Calculated properties

formula; symmetry; system; method; remark; result
Pd3InSn2; P6/mmm; P6/mmm order with 60% unlike pairs; revTPSS; -; density of states within about 0.4 eV of the Fermi level 0.365 states/eV per atom
Ag₃InSb₂ (silver indium antimonide); Cmcm, #63; -; PET-OMAD-S (machine-learned potential); -; formation energy 0.0 eV per atom
Zr₅In₂Ge (zirconium indium germanide); I4/mmm, #139; -; PET-OMat-S (machine-learned potential); -; formation energy -0.4 eV per atom
CoRuSb₂ (cobalt ruthenium antimonide); P2₁/m, #11; -; PET-OMat-S (machine-learned potential); -; bulk modulus 128 GPa
U-Co-Sn compound UCo₄Sn; F4̄3m, #216; +1.5% [111] uniaxial strain; PBEsol+SOC; -; volume 14 Å³ per atom
ordered NbSe₀.₅S₀.₅; Pmm2, #25; ordered Pmm2 structure with 50% unlike-atom pairs; GFN1-xTB (tight binding); doubtful: it includes the strain energy of another functional's geometry; energy relative to the Pmm2 order with 25% unlike pairs -9.058 meV/atom
ordered Si₂.₅Ge₁.₅C; Cm, #8; pressurized to 9 GPa; PBEsol; -; volume 15 Å³ per atom
La₂YCu₃O₆ (lanthanum yttrium copper oxide); C2/m, #12; -; PBEsol; -; "lattice constant a 15.58 Å; lattice constant b 3.711 Å; lattice constant c 7.055 Å; density 5.383 g/cm³; mean distance to the nearest neighbour 1.936 Å; β of the conventional cell 98.86 °"
Na2HgSiSe3Te; Cm; -; PET-MAD-S 1.6 (machine-learned potential); -; volume 28 Å³ per atom
Hg-La-Zn compound Hg₄LaZn; Pmma, #51; -; v2-sregTM; -; density of states within about 0.4 eV of the Fermi level 0.417 states/eV per atom
ordered ScNbFeSi₀.₅Ge₁.₅; Cm, #8; -; HSE06; -; density of states within about 0.2 eV of the Fermi level 0.446 states/eV per atom
TiMoSe4; Cmm2; on the lattice of WMoSe4; PBEsol+DMFT; -; "largest lasting moment of a d shell in the paramagnet 0.237 μB; largest instantaneous moment of a d shell 1.780 μB; mass enhancement of the quasiparticles 1.143"
Sn6Se5Te; P-3m1; -; PET-OMAD-S (machine-learned potential); -; bulk modulus 51 GPa
CaAuAs (calcium gold arsenide); P6₃mc, #186; -; r2SCAN; doubtful: it includes the strain energy of another functional's geometry; formation energy -1.0 eV per atom
Ir-Co-Ag-Al compound IrCo₂AgAl₄; C2, #5; -; MACE-MPA-0 (machine-learned potential); -; bulk modulus 162 GPa
MgCdGe (magnesium cadmium germanide); F4̄3m, #216; +1.5% [111] uniaxial strain; PET-OMAD-S (machine-learned potential); -; volume 22 Å³ per atom